Computed values

* fcc Li, +2% biaxial strain in the (111) plane: MS2 density of states within about 0.2 eV of the Fermi level 0.476 states/eV per atom, mean Fermi velocity 8.271 10⁵ m/s, energy relative to the unstrained cell 1.745 meV/atom, mean in-plane stress, positive in tension 0.620 GPa
* tetragonal ordered Al0.5Ga0.5 in P4/mmm, at 4 GPa: PBE (remark: without LO-TO splitting) top optical phonon 262 cm⁻¹
* rhombohedral RbSn2As3O12 in R-3: MACE-MPA-0 (machine-learned potential) (remark: without LO-TO splitting) top optical phonon 915 cm⁻¹
* rhombohedral LuGa2AlS6 in R3: PET-MAD-S 1.6 (machine-learned potential) energy of formation -1.2 eV per atom
* cubic perovskite BaZrO3, -1.2% biaxial strain in the (110) plane: PET-MAD-S 1.6+D3(BJ) (machine-learned potential) lowest optical phonon at the zone centre (negative if imaginary) 105.6 cm⁻¹
* GeSi9 in R3m: SCAN calculated band gap 0.8 eV
* orthorhombic Mg5ZnO6 in Cmmm, at 12 GPa: rigid-ion Morse (force field) volume 9 Å³ per atom
* CdHgSe2 in P-4m2: PBEsol lattice constant a 4.333 Å, lattice constant c 6.103 Å, density 6.827 g/cm³, mean distance to the nearest neighbour 2.645 Å, shortest distance from Cd to its first shell of neighbours 2.640 Å, longest distance from Cd to its first shell of neighbours 2.640 Å